Simulation summary

Within r²SCAN+rVV10, Cr₂ZrBa₃O₉ in P-3m1 is found to have a N(E) within ~0.4 eV of E_F of 0.352 states/eV per atom, a spin polarization P close to the Fermi level of 99.97 % and a highest spin moment of any atom of 1.878 μB.
Within r²SCAN+SOC, the neutral point defect Rh_Y (next to 3 Mg, 12 Rh and 1 Y) in Rh₈Y₃Mg in Cm (supercell of 36 atoms) is found to have a N(E) within ~0.4 eV of E_F of 0.836 states/eV per atom.